Task: estimate the r²SCAN result for P diffusion along the Σ11 (113)[1-10] symmetric tilt grain boundary in fcc Cu (remark: this method missed its lab check).
Answer: Q along [11̄0] (formation + migration) 1.33 eV, Q along [332̄] (formation + migration) 1.56 eV, activation energy in the easiest direction minus the bulk value -0.18 eV and lowest grain-boundary diffusion activation energy relative to bulk, including the segregation energy -0.42 eV

Q: What does GGA-PBEsol give for W diffusion along the coincidence interface of Ru(0001) with Al-terminated α-Al2O3(0001) (periodic interface cell with 3:1 surface cells, 30° between the lattices, Al₂O₃ strain -1.6% × -1.6%) (remark: the same calculation in r2SCAN missed its lab check; an idealized interface; not relaxed in its magnetic state; the cell's two interfaces act on each other across the thin layer)?
A: The Q along [21̄1̄0] (formation + migration) is 3.40 eV and the Q along [011̄0] (formation + migration) is 3.40 eV.

Task: estimate the GGA-PBEsol result for GB diffusion of Cu in the Σ5 (310)[001] symmetric tilt GB of fcc Al (remark: the same calculation in r2SCAN missed its lab check).
Answer: Q along [001] (formation + migration) 0.64 eV, Q along [13̄0] (formation + migration) 1.26 eV, activation energy in the easiest direction minus the bulk value -0.69 eV and lowest grain-boundary diffusion activation energy relative to bulk, including the segregation energy -1.18 eV

Q: What does RPBE give for GB diffusion of Ru in the Σ5 (310)[001] symmetric tilt GB of fcc Ir (remark: the same calculation in r2SCAN missed its lab check)?
A: The Q along [001] (formation + migration) is 2.18 eV and the Q along [13̄0] (formation + migration) is 2.14 eV.

Q: What does r²SCAN give for bulk diffusion of hydrogen in bcc tungsten (remark: this method missed its lab check)?
A: The E_a (diffusion, incl. any defect formation) is 0.22 eV.

Q: What does r²SCAN give for Mg diffusion along the Σ9 (114)[1-10] symmetric tilt grain boundary in bcc Mo (remark: this method missed its lab check; may depend on the cell's width)?
A: The Q along [11̄0] (formation + migration) is 3.03 eV, the activation energy in the easiest direction minus the bulk value is -1.28 eV and the lowest grain-boundary diffusion activation energy relative to bulk, including the segregation energy is -2.38 eV.

Q: What does RPBE give for Co diffusion in bulk Rh (remark: the same calculation in r2SCAN missed its lab check)?
A: The E_a (diffusion, incl. any defect formation) is 3.21 eV.

Task: estimate the r²SCAN result for Mn diffusion along the Σ7 (21-30)[0001] symmetric tilt grain boundary in hcp Ru (remark: this method missed its lab check).
Answer: Q along [0001] (formation + migration) 2.55 eV and Q along [45̄10] (formation + migration) 3.58 eV

Q: What does RPBE give for B diffusion along the coincidence interface of Ir(111) with N-terminated TiN(111) (matched at 16:13 surface cells, rotated by 13.9°, TiN strained by 0.8% and 0.8%) (remark: the same calculation in r2SCAN missed its lab check; an idealized interface)?
A: The Q along [1̄01] (formation + migration) is 1.52 eV, the Q along [12̄1] (formation + migration) is 1.52 eV, the activation energy in the easiest direction minus the bulk value is -0.74 eV and the lowest grain-boundary diffusion activation energy relative to bulk, including the segregation energy is -2.21 eV.

Task: estimate the GGA-PBEsol result for zirconium diffusion along the coincidence-site-lattice interface between rhodium (111) and titanium-terminated TiN(111) (periodic interface cell with 16:13 surface cells, 13.9° between the lattices, TiN strain -0.4% × -0.4%) (remark: the same calculation in r2SCAN missed its lab check; an idealized interface; metastable, as the host can rebuild around the defect).
Answer: Q along [1̄01] (formation + migration) 3.42 eV, Q along [12̄1] (formation + migration) 3.42 eV, activation energy in the easiest direction minus the bulk value -0.38 eV and lowest grain-boundary diffusion activation energy relative to bulk, including the segregation energy -0.41 eV